Calculated properties

K2NiF4-type Sr2MnO4, (001) slab, 12.5 Å thin film; PBE (remark: not the ground state); largest local magnetic moment (spin contribution) 2.635 μB
rhombohedral Bi2FeAlO6 [No. 146]; PBE (remark: not the ground state); largest local magnetic moment (spin contribution) 3.898 μB
Fe5Rh4Co [P4/m]; PW91; largest local magnetic moment (spin contribution) 3.082 μB
cubic CsKMnH6 [No. 216], (110) slab, 9.0 Å thin film; PBE; largest local magnetic moment (spin contribution) 2.865 μB